Calculated properties

ordered Si$_{0.5}$Ge$_{2.5}$N$_4$ (Pm) was studied in G0W0+BSE, where its refractive index at 589 nm with excitons equals 2.118.
Within G0W0+BSE, ZnIn$_2$GeO$_6$ (R3) is found to have a refractive index at 589 nm with excitons of 2.107.
ordered Sr$_{0.5}$Ca$_{0.5}$F$_2$ (P4/mmm) was studied in HSE06+BSE, where its refractive index at 589 nm with excitons equals 1.527.
AuI (gold(I) iodide) (Cmcm) was studied in HSE06+BSE, where its refractive index at 589 nm with excitons equals 2.772.